Relaxed structures from a DFT study of Si on Al's site next to Ti on Al's site in AlN (P63mc)

They can include metastable forms, forms that only their symmetry keeps from distorting, and reference structures, such as a clean host or a free molecule. Many lattices were held, and may come from another functional. Learned potentials proposed many of the starting structures, and made any amorphous part.

A supercell with the defect (78 Al, 80 N, 1 Si and 1 Ti atoms, charge +1, net moment 1 μB), relaxed in HSE06:
160
Lattice="-12.4285 0 0 6.2142 -5.3817 9.9579 -1.5536 13.4542 0" pbc="T T T"
Al -9.287 1.771 0.005
Al -6.21 1.797 0.004
Al -3.137 1.791 0.003
Al -10.855 4.526 0.01
Al -4.665 4.489 0.001
Al -1.58 4.527 0.01
Al -12.429 7.174 0.001
Al -9.313 7.189 0.004
Al -6.217 7.172 0.005
Al -3.112 7.192 0.002
Al -10.879 9.841 0.013
Al -7.764 9.865 0.006
Al -4.668 9.856 0.006
Al -1.538 9.853 0.007
Si -12.399 12.524 0.008
Al -3.123 12.542 0.011
Al -9.312 12.566 0.007
N -10.869 -0.905 1.788
N -7.767 -0.898 1.9
N -4.661 -0.899 1.901
N -1.548 -0.897 1.897
N -9.317 1.788 1.893
N -6.214 1.794 1.902
N -3.109 1.794 1.897
N 0.003 1.804 1.932
N -10.871 4.492 1.904
N -7.77 4.48 1.897
N -4.661 4.485 1.9
N -1.558 4.494 1.905
N -9.319 7.181 1.906
N -6.215 7.176 1.907
N -3.107 7.181 1.901
N 0 7.176 1.901
N -10.872 9.863 1.906
N -7.767 9.867 1.907
N -4.662 9.865 1.907
N -1.55 9.868 1.898
Al -10.875 0.916 2.475
Al -7.762 0.899 2.494
Al -4.661 0.898 2.491
Al -1.556 0.907 2.491
Al -9.322 3.589 2.491
Al -6.214 3.589 2.491
Al -3.108 3.59 2.492
Al -0.002 3.6 2.497
Al -10.874 6.284 2.494
Al -7.769 6.274 2.487
Al -4.658 6.278 2.488
Al -1.556 6.285 2.497
Al -9.313 8.968 2.503
Al -6.216 8.969 2.498
Al -3.109 8.969 2.494
Al 0 8.963 2.495
Al -10.859 11.65 2.483
Al -7.762 11.657 2.498
Al -4.662 11.659 2.492
Al -1.564 11.653 2.482
N -9.332 -1.787 4.37
N -6.216 -1.797 4.405
N -3.104 -1.794 4.39
N 0.011 -1.787 4.372
N -7.767 0.898 4.388
N -4.66 0.899 4.389
N -1.557 0.894 4.389
N 1.558 0.882 4.37
N -9.322 3.585 4.39
N -6.214 3.589 4.394
N -3.106 3.588 4.392
N 0.001 3.592 4.394
N -7.77 6.273 4.387
N -4.655 6.277 4.389
N -1.554 6.282 4.397
N 1.553 6.28 4.393
N -9.317 8.973 4.411
N -6.218 8.972 4.405
N -3.105 8.971 4.394
N -0.001 8.968 4.388
Al -7.774 -0.892 4.973
Al -4.655 -0.891 4.976
Al -1.551 -0.895 4.977
Al 1.553 -0.895 4.99
Al -9.323 1.791 4.976
Al -6.212 1.794 4.979
Al -3.106 1.795 4.979
Al 0.001 1.792 4.966
Al -7.769 4.481 4.979
Al -4.658 4.483 4.978
Al -1.553 4.485 4.981
Al 1.553 4.484 4.98
Al -9.32 7.167 4.976
Al -6.213 7.167 4.956
Al -3.106 7.175 4.982
Al 0 7.175 4.983
Al -7.765 9.868 5.005
Al -4.657 9.868 4.978
Al -1.551 9.869 4.975
Al 1.546 9.871 4.971
N -3.104 -3.591 6.883
N 0 -3.585 6.873
N 3.097 -3.58 6.866
N -7.778 -0.892 6.87
N -4.652 -0.889 6.873
N -1.553 -0.901 6.879
N 1.552 -0.896 6.882
N -6.214 1.793 6.88
N -3.103 1.797 6.88
N 0.002 1.79 6.871
N 3.103 1.797 6.876
N -7.766 4.487 6.89
N -4.659 4.485 6.888
N -1.552 4.484 6.881
N 1.553 4.481 6.879
N -9.314 7.157 6.881
N -6.21 7.158 6.853
N -3.113 7.171 6.893
N 0.002 7.175 6.885
N -6.206 -3.592 6.952
Al -6.213 -1.753 7.449
Al -7.752 6.279 7.445
Al -4.667 6.274 7.448
Al -6.183 8.932 7.441
Al 3.072 8.951 7.44
Al -3.108 -1.795 7.464
Al -0.001 -1.794 7.471
Al 3.105 -1.791 7.47
Al -7.773 0.904 7.465
Al -4.655 0.906 7.468
Al -1.552 0.896 7.465
Al 1.551 0.9 7.47
Al -6.212 3.582 7.467
Al -3.101 3.588 7.467
Al -0.001 3.582 7.465
Al 3.104 3.589 7.465
Al -1.551 6.274 7.468
Al 1.551 6.268 7.467
Al -3.098 8.97 7.465
Al -0.005 8.971 7.466
N 4.571 -4.549 9.326
N -4.56 -4.675 9.363
N -1.537 -4.492 9.365
N 1.538 -4.489 9.365
N -3.125 -1.818 9.369
N -0.003 -1.794 9.369
N 3.107 -1.794 9.37
N -6.215 -1.668 9.35
N -4.648 0.923 9.369
N -1.558 0.893 9.37
N 1.554 0.903 9.371
N 4.649 0.924 9.365
N -6.211 3.589 9.369
N -3.108 3.604 9.37
N -0.003 3.582 9.37
N 3.115 3.612 9.369
N -7.665 6.328 9.399
N -4.736 6.296 9.402
N -1.565 6.275 9.371
N 1.558 6.259 9.37
Ti -6.231 -3.558 9.833
Al -1.558 -0.903 9.957
Al -0.001 7.173 9.957
